DFT results

Within transition-state theory on rev-vdW-DF2//r²SCAN+rVV10, MoO2Br2 adsorbed on methylated amorphous SiO2 (a model of SiOCH), with 2.8 Si-CH3 and 1.4 OH per nm² (1.45 nm² cell, gas at 10 Pa) (remark: not checked against measurements; one patch of a glass that a learned potential made; the slab may have a lower form) is found to have a log10 of the equilibrium fractional coverage by the intact molecule at 250 °C, ignoring reactions of -8.4.
(dimethylamino)trimethylsilane adsorbed on Ru(0001) with O adatoms occupying 25% of the hcp hollow sites in a (2×2) array (1.01 nm² surface unit cell, gas-phase pressure of 10 Pa) was studied in transition-state theory on r²SCAN+rVV10 (remark: not checked against measurements), where its log10 of the equilibrium fractional coverage by the intact molecule at 250 °C, ignoring reactions equals -3.3.